Calculated properties

dissociative electron ionisation of isolated C3F8 (products: C2F5, CF3⁺, 2 e⁻), parent molecule: octafluoropropane; PBE0-D3(BJ)//ωB97X-D3(BJ); thermochemical reaction threshold ΔE(0 K) 12.76 eV
conversion of HF + Sn(OH)3(NHSn(OH)3) to Sn(OH)3(NH2) + SnF(OH)3 in water, in pure water, 1 M undissociated molecules, continuum solvation only; DLPNO-CCSD(T)/CBS//B3LYP-D4 plus ωB97M-V/SMD solvation (remark: checked against only a few measurements; the continuum hydrates HF too weakly); ΔG_rxn at 25 °C -36.0 kJ mol⁻¹
isolated neutral Li–Ge atom pair, most stable electronic state found, E = 0 for the dissociated atoms; scalar-relativistic Hartree-Fock (remark: not checked against measurements); interatomic potential at 0.3 Å 794.9 eV; interatomic potential at 0.35 Å 553.2 eV; interatomic potential at 0.4 Å 403.0 eV; interatomic potential at 0.45 Å 302.7 eV; interatomic potential at 0.5 Å 230.7 eV; interatomic potential at 0.6 Å 135.5 eV
isolated neutral Ne–Pb atom pair, most stable electronic state found, E = 0 for the dissociated atoms; scalar-relativistic Hartree-Fock (remark: not checked against measurements); interatomic potential at 0.25 Å 7903.3 eV; interatomic potential at 0.3 Å 5088.9 eV; interatomic potential at 0.35 Å 3442.9 eV; interatomic potential at 0.4 Å 2420.1 eV; interatomic potential at 0.45 Å 1744.3 eV; interatomic potential at 0.5 Å 1277.3 eV
Si(100)-(2×1) with H-Si-Si-H surface dimers (one H per dimer atom), Ge2H6 adsorbed, supercell area of 1.18 nm²; r²SCAN+rVV10; adsorption-induced dipole moment per cell, positive if its positive end points away from the surface 0.01 e Å; zero-point energy (ZPE) contribution to the adsorption energy 0.03 eV; harmonic adsorption entropy at 250 °C and 1 bar -149 J/(mol K)
the gas-phase reaction WOCl4(OMe2) → WOCl4 + Me2O; a collision-limit estimate on PBE0-D3(BJ) (remark: not checked against measurements); log10 of the upper limit to the high-pressure-limit rate constant (s⁻¹) at 200 °C 11.4; log10 of the upper limit to the high-pressure-limit rate constant (s⁻¹) at 300 °C 12.5
free-standing (101) slab of tetragonal (P42/nmc) HfO2 with 5 cation layers, Miller indices referred to a 3.6 × 3.6 × 5.2 Å cell, 5 H2O adsorbed per 45 Å² surface cell on each side; one-shot HSE06 on r²SCAN+rVV10 orbitals and geometries (remark: not checked against measurements; it may have no barrier to the lower form; some molecules are loosely bound and turn easily; sensitive to the arrangement of H; only metastable; the k-mesh can miss a band edge); E_vac − E_VBM averaged over both surfaces 7.41 eV; average electron affinity (EA) of the top and bottom surfaces 1.29 eV; calculated band gap Eg (counting any surface states) 6.11 eV
amorphous Ta2O5 with 4.7 OH per nm², reaction O-H* + Ru(EtCp)2 → O-Ru(EtCp)* + EtCpH (Ru(EtCp)2 = bis(ethylcyclopentadienyl)ruthenium) at a full inhibitor layer of bis(dimethylamino)dimethylsilane (bound by SiMe2(NMe2)2 + H* → SiC4H12N* + C2H7N; 3.1 per nm²), less one molecule per cell,, 1.27 nm² cell, gas at 10 Pa; transition-state theory on ωB97M-V//r²SCAN+rVV10 (remark: not checked against measurements; no saddle was found; one patch of a glass that a learned potential made; the products lie above the transition state; the slab has a lower form; with estimated vibrations); lg(r_net / s⁻¹) per site, competing pathways excluded, T = 150 °C -18.8; lg(r_net / s⁻¹) per site, competing pathways excluded, T = 250 °C -14.3; lg(r_net / s⁻¹) per site, competing pathways excluded, T = 350 °C -11.3
amorphous In-Ga-Zn oxide (In:Ga:Zn = 2:2:1), Ga atom (bonded to 4 O; 2.51 Å from the defect) at interstitial H (charge -1; as H on metal; nearest metals Ga at 1.5 Å, Ga at 2.5 Å, In at 2.6 Å, In at 3.0 Å and In at 3.1 Å); HSE06 on r²SCAN geometries (remark: such values missed their lab check; a learned potential made the glass; usually not the lowest form at this charge; includes a lasting rearrangement of the glass; the sign means little, as η is near 1); ⁷¹Ga quadrupolar coupling constant C_Q 15.8 MHz
metal-insulator-metal structure with Ru(0001) electrodes and an amorphous Al2O3 dielectric, O atom (bonded to 3 Al at 1.78 to 1.97 Å and 1 Ru at 2.22 Å; 2.2 Å into the amorphous Al2O3 from the electrode's outer plane) in a stack; r²SCAN ΔSCF (remark: atoms' shifts narrowly missed their lab check; one small model of the interface; the stack has a lower, rebuilt form; the oxide's binding energies are probably too high); O 1s CEBE (zero at EF, scale calibrated to one measured line) 531.09 eV
product complex of the gas-phase protolysis Ir(EtCp)(chd) + HI → Ir(chd)I + EtCpH, singlet; EtCpH: 1-ethylcyclopentadiene, chd: 1,3-cyclohexadiene; ωB97X-D3(BJ); S − S(separated reactants) at 298 K and 1 bar -164.7 J/(mol K); Hirshfeld group charge Q of the atoms originating from the first reactant 0.19 e
amorphous InGaZnO4 with no adsorbates or capping groups, etch step *ZnF + HF(g) → *ZnF-F + H (on 1 O) (HF splitting its H-F bond; once the site has reacted with 1 HF), at a site with one Zn that starts bonded to F at 1.96, O at 1.96, O at 1.98 and O at 2.04 Å, 1.16 nm² cell; r²SCAN+rVV10 (remark: one patch of a glass that a learned potential made; the reference surface relaxed to a lower form; charges from the smooth valence density); combined Bader charge of the atoms originally in the gas phase, with the products still adsorbed -0.08 e
gallium zinc oxide (amorphous, 1 Ga per 2 Zn), O atom (bonded to 1 Ga and 3 Zn; to 3 Zn without the defect; 3.99 Å from the defect) at an O vacancy holding one H (charge -1; as H on metal; the missing O was bonded to 1 Ga and 3 Zn; nearest metals Zn at 1.5 Å, Zn at 1.6 Å, Zn at 1.8 Å, Zn at 2.0 Å and Zn at 3.3 Å); r2SCAN meta-GGA (remark: not checked against measurements; a learned potential made the glass; metals trap two of the electrons, and in HSE06 such forms are almost never as stable as charge +1; without the cell's charged background, about 0.2 eV higher per unit of positive charge; with the core hole its sign may differ); initial-state oxygen 1s core-electron binding energy minus its mean value in the film without defects -0.19 eV; O 1s BE shift (initial state only, same atom, defective minus pristine) 0.46 eV
N2H4 on an initially clean (100) surface of Si0.5Ge0.5 with tilted (buckled) dimers in a p(2×2) arrangement, molecular adsorbate, areal density 0.82 nm⁻²; r²SCAN+rVV10 (remark: this method missed its lab check; one random arrangement of the alloy); E_ads (negative for stable adsorption) -1.83 eV
amorphous Al2O3 with 7.2 OH per nm², reaction O-H* + MoCl5 → O-MoCl4* + HCl at a full inhibitor layer of (dimethylamino)trimethylsilane (bound by SiMe3(NMe2) + H* → SiC3H9* + C2H7N; 2.7 per nm²), less one molecule per cell,, 1.11 nm² cell; r²SCAN+rVV10 (remark: not checked against measurements; one patch of a glass that a learned potential made; the slab has a lower form); apparent activation energy relative to the separated reactants -1.29 eV; activation barrier from the adsorbed state 0.15 eV; increase in TS energy caused by the inhibitor, relative to the uninhibited surface, each at its best site 0.02 eV; adsorbed-product state energy with respect to the isolated reactants -1.89 eV; ΔE, separated reactants → separated products -1.45 eV
clean Ru(0001), reaction C4H9S* + NH3 → BuSH + NH2* at a full inhibitor layer of butanethiol (bound by BuSH → C4H9S* + ½ H2; 5.7 per nm²), supercell area of 1.57 nm²; r²SCAN+rVV10 (remark: this method missed its lab check on layers' densities and losses); adsorbed-product state energy with respect to the isolated reactants 0.87 eV; ΔE, separated reactants → separated products 1.81 eV; gaseous product desorption energy 0.94 eV
anatase-phase TiO2 with 2 Al substituted for Ti and 2 H inserted interstitially in a cell of 8 formula units, lowest-energy configuration found, relaxed to zero stress, space group P21, parent anatase axes with a ≤ b, single domain at 0 K and constant strain; DFT-LDA (remark: the same calculation in r2SCAN+rVV10 missed its lab check); ⟨εs⟩ 26.7; static relative permittivity along the a axis 32.1; static εr along b 32.1; c-axis static dielectric constant 15.9
C_S defect in freestanding single-layer 2H-MoS2 at +2% biaxial strain; r²SCAN+rVV10 (remark: a lower bound, as the guest's own compounds aren't counted; not checked against measurements); formation energy of the neutral defect under Mo-rich conditions, with C from graphite 2.50 eV; formation energy of the neutral defect under S-rich conditions, with C from graphite 3.87 eV
surface reaction Me-amd(ads) + H2O(ads) → HMe-amd(ads) + OH(ads) on Cu(111), HMe-amd: N,N'-dimethylacetamidine, Me-amd: N,N'-dimethylacetamidinate; RPBE//rev-vdW-DF2; Ea relative to separately adsorbed reactants 0.41 eV
the gas-phase dissociative ionization e⁻ + CF3CH2CH3 → CF3CH2⁺ (rearranged) + CH3 + 2 e⁻, parent molecule: 1,1,1-trifluoropropane; CCSD(T)//ωB97X-D3(BJ); thermochemical reaction threshold ΔE(0 K) 13.00 eV
amorphous In-Ga-Zn oxide (In:Ga:Zn = 4:1:1), O atom (bonded to 3 In and 1 Zn; 3.45 Å from the defect) at an O vacancy (charge 0; the missing O was bonded to 2 In, 1 Ga and 1 Zn; nearest metals Ga at 1.3 Å, In at 2.0 Å, In at 2.4 Å, Zn at 2.5 Å and In at 3.5 Å); r2SCAN meta-GGA (remark: not checked against measurements; a learned potential made the glass; with the core hole its sign may differ); initial-state oxygen 1s core-electron binding energy minus its mean value in the film without defects 0.41 eV; O 1s BE shift (initial state only, same atom, defective minus pristine) -0.18 eV
bcc W, point defect Ir_{W}; r2SCAN meta-GGA (remark: the same calculation in PBEsol missed its lab check); one third of the trace of the isotropic elastic dipole tensor, Tr(P)/3 (positive if the defect expands the lattice) -2.7 eV
the reaction Rh(acac)(cod)* → Rh(CH3C(O)CHC(CH2)O)(cod)* + H* on Rh(111) precovered with 10.2 H per nm², 1.57 nm² cell, acac: acetylacetonate, cod: 1,5-cyclooctadiene; RPBE//rev-vdW-DF2 (remark: any barrier to entering the layer is left out); ETS relative to the gas-phase reactant 1.56 eV
amorphous phase of In-Ga-Zn-O with 1:4:1 cation stoichiometry, O atom (bonded to 1 In, 1 Ga and 1 Zn; 3.74 Å from the defect) at interstitial H (charge -1; as H on metal; nearest metals Ga at 1.6 Å, Ga at 1.7 Å, Ga at 2.9 Å, Ga at 3.1 Å and Ga at 3.2 Å); r2SCAN meta-GGA (remark: such values missed their lab check; a learned potential made the glass; usually not the lowest form at this charge; the sign means little, as η is near 1); NQCC C_Q for ¹⁷O 4.92 MHz; ηQ 0.99
Y impurity replacing Hf at the 180° DW on (100) in the polar o-phase (Pca2_1) of HfO2, tetragonal mode preserved across the wall, polar layers in registry, charge state -1, defect at (0, 0, 0) in the nonpolar parent cell, one defect per 51 Å² of wall; PBEsol on r²SCAN+rVV10 geometries (remark: not checked against measurements; the fixed cell favours places midway through a step; uncorrected for its images' field, which can attract the wall); defect–domain-wall binding energy (positive = attractive) 0.068 eV
Si-N bond breaking by HF(aq) in SiBN modeled as a Si(OH)3-NHBH2 cluster, 1 M etchant, 3 more waters treated explicitly, associative channel; DLPNO-CCSD(T)/CBS//B3LYP-D4 plus ωB97M-V/SMD solvation (remark: this method missed its lab check; the change with temperature is unreliable; ωB97M-V's Si-N barriers are far below those from measured etch rates); log₁₀(k_TST/s⁻¹) per bond (80 °C, [etchant] = 1 M) -0.2
α-cristobalite SiO2(101) with 4.9 single silanols per nm², reaction O-AlMe2* + H2O → O-AlMe(OH)* + CH4 (co-reactant's ligand exchange; following O-H* + AlMe3 → O-AlMe2* + CH4; the grafted Al is bonded to one O and one OH of the surface), 1.63 nm² cell; transition-state theory on HSE06-D3(BJ)//r²SCAN+rVV10 (remark: r2SCAN+rVV10 missed its lab check on barriers); base-10 logarithm of the per-site rate (s⁻¹, per free site) of barrier crossing from the gas at 1 Torr and 200 °C 3.6; base-10 logarithm of the per-site rate (s⁻¹, per free site) of barrier crossing from the gas at 1 Torr and 300 °C 3.3; base-10 logarithm of the per-site rate (s⁻¹, per free site) of barrier crossing from the gas at 1 Torr and 400 °C 3.1; base-10 logarithm of the rate constant (s⁻¹) at 100 °C, with the adsorbed state as the initial state 2.0; base-10 logarithm of the rate constant (s⁻¹) at 200 °C, with the adsorbed state as the initial state 4.0; base-10 logarithm of the rate constant (s⁻¹) at 300 °C, with the adsorbed state as the initial state 5.2
titanium-doped HfO2 in the polar Pca2_1 phase, Ti on 6.25% of cation sites, 0 GPa, Hf30Ti2O64 quasirandom supercell, single configuration; r²SCAN+rVV10; density (ρ) 10.236 g/cm^3; effective infrared-active mode frequency 302 cm^-1
self-trapped holes (a peroxide at charge +2) in amorphous In-Ga-Zn oxide (In:Ga:Zn = 1:3:2), on atoms within a few Å of an O site at the top of the valence band, originally bonded to Ga at 1.91 Å, Zn at 1.94 Å, In at 2.02 Å, Fermi level at the conduction band minimum, against the perfect film; HSE06 hybrid DFT (remark: a learned potential made the glass; not checked against measurements, and a related check on crystals missed; a single hole may be bound too weakly; one site in one model); E_f (q = +1) 2.59 eV
CoCp(CO)2 adsorbed on bare anatase TiO2(101), molecular adsorbate, areal density 0.86 nm⁻²; RPBE-D3//r²SCAN+rVV10 (remark: not checked against measurements); E_ads (negative for stable adsorption) -0.80 eV
hexafluoroacetylacetone (enol) adsorbed on bare cubic TaN(100), distorted, coverage 0.65 per nm², intact; r²SCAN+rVV10 (remark: the thin slab distorts; the surface is metastable, as it has a lower form); q_ads (Bader, net) -1.39 e; Δφ upon adsorption 0.54 eV
monoclinic scandium aluminum nitride (ScAl7N8) (Cm), point defect Cr_{Sc}, ordered alloy; HSE06 hybrid DFT (remark: this method missed its lab check on levels); zero-phonon transition energy for hole capture by the q = 0 defect 2.80 eV; relaxation energy for hole capture in charge state 0 0.85 eV; average phonon energy for hole capture in charge state 0 84 meV; lower bound on the HR factor for hole capture at charge 0 10.2; classical barrier for nonradiative hole capture in charge state 0 1.11 eV; PL peak position for radiative hole capture by the 0 charge state 1.95 eV